HSE06 predicts that MnNi₇ intermetallic [No. 225] (-2.25% (001) biaxial strain) (remark: doubtful: the cells may be in different spin or electronic states, so their differences needn't come from the stated change) has a net spin moment of 1.14 Bohr magnetons per atom.
AM05 gives Ti₂AuAg₃ intermetallic [No. 99] a net spin moment of 0.14 Bohr magnetons per atom.
HSE06 gives TaNiCo₄ intermetallic [No. 216] a net spin moment of 1.15 Bohr magnetons per atom.
AM05+SOC predicts that VCo intermetallic [No. 221] has a net spin moment of 0.92 Bohr magnetons per atom.
PBEsol+SOC gives EuScZn4 [Pmmm] a net spin moment of 1.15 Bohr magnetons per atom.
r²SCAN predicts that VMnIrNi intermetallic [No. 47] (remark: doubtful) has a net spin moment of 0.61 Bohr magnetons per atom.
GGA-PBEsol predicts that MnFe2CuN [P4/mmm] has a net spin moment of 1.03 Bohr magnetons per atom.
vdW-DF-cx gives barium strontium nickel oxide (BaSr₂NiO₄) [No. 15] a net spin moment of 0.25 Bohr magnetons per atom.
TM predicts that TiSiCSn [No. 160] has a net spin moment of 0.09 Bohr magnetons per atom.
r²SCAN gives chromium iron scandium nitride (CrFe₂ScN) [No. 123] a net spin moment of 0.34 Bohr magnetons per atom.
HSE06 gives CoNiCuIn intermetallic [No. 47] a net spin moment of 0.47 Bohr magnetons per atom.
HSE06 gives Ti2PdAg [Fm-3m] (on the lattice of Sc2PdAg) a net spin moment of 0.81 Bohr magnetons per atom.